Computed values

Crystal	System	Functional	Zero phonon line (electron capture at charge -1) [eV]	Relaxation energy (electron capture at charge -1) [eV]	Mean phonon energy (electron capture at charge -1) [meV]	Lower bound on the Huang Rhys factor (electron capture at charge -1)	Classical barrier to nonradiative capture (electron capture at charge -1) [eV]	Emission width at 300 K (electron capture at charge -1) [eV]
quartz-type germanium dioxide	magnesium substitutional on germanium	r2SCAN with HSE06 band edges + a polaron self-interaction correction	2.06	1.13	65	17.4	0.20	0.69